First-principles data

compound	space group	case	method	remark	result
hydroxylated (101) surface of α-cristobalite SiO2, 4.9 OH nm⁻², all single silanols	-	reaction O-SiMe2(NMe2)* + H → O-SiMe2* + HNMe2 (ligand's removal by a hydrogen atom; following O-H* + SiMe2(NMe2)2 → O-SiMe2(NMe2)* + HNMe2; the grafted Si is bonded to one O of the surface), lateral cell area of 1.63 nm²	RPBE//r²SCAN+rVV10	not checked against measurements	adsorption energy prior to reaction, negative for binding 0.10 eV; reaction energy from separated reactants to separated products -0.43 eV
O vacancy adjacent to the Si(001)/SiO2 interface in model 2	-	0.3 Å into the amorphous SiO2 from interface 1, total charge +1, reaction: among the atoms of Si-H-Si, a step that breaks Si-H and forms Si-Si and O-H	hybrid DFT (HSE06)	one path at one site in one model; a more direct path may be much lower; not checked against measurements	forward barrier height 2.56 eV; reverse activation energy 1.67 eV
Rh3Te2	Cmcm	r²SCAN meta-GGA geometry, axes labelled b, c, a from longest to shortest	DFT (r2SCAN)	-	specific Sharvin conductance, (001) plane 0.374 ×10¹⁵ S/m²; specific Sharvin conductance, (100) plane 0.632 ×10¹⁵ S/m²; specific Sharvin conductance, (010) plane 0.373 ×10¹⁵ S/m²; specific Sharvin conductance, (110) plane 0.612 ×10¹⁵ S/m²; specific Sharvin conductance, (101) plane 0.583 ×10¹⁵ S/m²; specific Sharvin conductance, (011) plane 0.369 ×10¹⁵ S/m²
BH adsorbed on Rh(111)	-	lateral cell area: 1.01 nm²	RPBE//rev-vdW-DF2	-	average formation energy per adsorbate at a coverage of 1.0 nm⁻², relative to gas-phase BH3 and H2 -1.61 eV; average formation energy per adsorbate at a coverage of 4.0 nm⁻², relative to gas-phase BH3 and H2 -1.61 eV; average formation energy per adsorbate at a coverage of 6.0 nm⁻², relative to gas-phase BH3 and H2 -1.60 eV; average formation energy per adsorbate at a coverage of 7.9 nm⁻², relative to gas-phase BH3 and H2 -1.59 eV; average formation energy per adsorbate at a coverage of 9.9 nm⁻², relative to gas-phase BH3 and H2 -1.59 eV; average formation energy per adsorbate at a coverage of 11.9 nm⁻², relative to gas-phase BH3 and H2 -1.57 eV
the aqueous equilibrium [Cu(H2O)6]²⁺ + C2H6O7P2²⁻ ⇌ [Cu(C2H6O7P2)(H2O)3] + 3 H2O	-	ligand, in any protonation state: 1-hydroxyethane-1,1-diphosphonate	PBE0-D3(BJ)/SMD//B3LYP-D4 with 12 explicit outer waters	the same calculation in ωB97M-V/SMD missed its lab check; the method's mean absolute error on like measurements is 2.2 log units	log K for binding at 25 °C 10.7
CH3CHO(ads) → CH3CO(ads) + H(ads) on the Ir(111) surface	-	-	RPBE//rev-vdW-DF2	the saddle is mainly another motion than the bond's breaking	TS energy vs. gas-phase reactant 0.16 eV
the reaction RuCl2(CO)3* + Zn(C2H5)* → Zn(C2H5)Cl* + RuCl(CO)3* on Ru(0001)	-	-	harmonic transition-state theory on r²SCAN+rVV10//rev-vdW-DF2	the same calculation in rev-vdW-DF2 missed its lab check on barriers; only an estimate, as no saddle converged; a reactant or product has no intact minimum	log10 k_fwd (s⁻¹ per site, unit coverages) at 200 °C 3.3; log10 k_fwd (s⁻¹ per site, unit coverages) at 300 °C 4.9; log10 k_fwd (s⁻¹ per site, unit coverages) at 400 °C 5.9
perovskite modification of SrTiO3	-	(110) film at -2% biaxial strain, space group Imm2	r²SCAN+rVV10	not checked against measurements	strain energy with respect to the stress-free structure 51.4 meV per formula unit; average in-plane stress (tensile positive) -7.5 GPa